Crystal, Symmetry, Case, Theory, Remark, Structural energy difference relative to the R32 form [meV atom⁻¹]
Ag3SI, "R3, No. 146", -, PET-OMAD-S+D3(BJ) (machine-learned potential), -, -35.47
LiNbO3-type ZnSnO3, -, -, MACE-MPA-0 (machine-learned potential), -, -18.06
VAlO3, "Pnma, No. 62", -, PBE, doubtful: it includes the strain energy of another functional's geometry, 69.49
cassiterite (SnO2), -, -, PBEsol, doubtful: it includes the strain energy of another functional's geometry, -452.1
KBe2BO3F2, "R32, No. 155", started as C2, LDA, doubtful: it includes the strain energy of another functional's geometry, -0.160